Computed values

amorphous In2O3, O atom (bonded to 3 In; 3.57 Å from the defect) at interstitial H (charge +1; as a hydroxyl; nearest metals In at 2.6 Å, In at 2.7 Å, In at 3.1 Å, In at 3.3 Å and In at 3.4 Å) by r²SCAN (remark: not checked against measurements; a learned potential made the glass; includes a lasting rearrangement of the glass; without the cell's charged background, about 0.2 eV higher per unit of positive charge; with the core hole its sign may differ) -> initial-state O 1s core-level shift (CLS) from the mean O binding energy in the defect-free film 0.32 eV, change in the atom's initial-state O 1s binding energy on introducing the defect 0.56 eV
wurtzite InN (P6_3mc, hexagonal), Ag atom occupying an In lattice site (Ag_In) by DD-RSH-CAM + a hydrogenic model with r2SCAN's band mass (remark: an unsure finite-size correction; less sure for a partly filled d or f shell; this method missed its lab check) -> (+2/+1) double donor level above the valence band 0.66 eV, (+2/+1) double donor level below the conduction band 0.02 eV, (+1/0) donor level above the valence band 0.68 eV, (+1/0) donor level below the conduction band 0.00 eV